Within rev-vdW-DF2, the reaction Rh(acac)(cod)* + O* → Rh(cod)* + CH3C(O)2CHC(CH3)O* on Rh(111) precovered with 7.6 O per nm² (1.57 nm² cell, acac: acetylacetonate, cod: 1,5-cyclooctadiene) (remark: the layer has a lower arrangement that the search missed; the barrier may be too high, as the path starts above the reactants' lowest state; the layer rearranges into a higher form than its reference, and a lower one may exist; the search may have missed a lower arrangement of the layer; the barrier may be too low, as DFT didn't follow the whole path; DFT didn't follow the whole path) is found to have a Rh–O distance in the transition state, breaking bond of 2.09 Å, a d(C–O) at the transition state for the incipient bond of 2.25 Å, a ν‡ (magnitude of the imaginary frequency, fixed slab) of 255 cm-1, a net adsorbate charge at the transition state from Bader analysis of -0.50 e and a zero-point vibrational energy correction to the forward reaction barrier of -0.03 eV.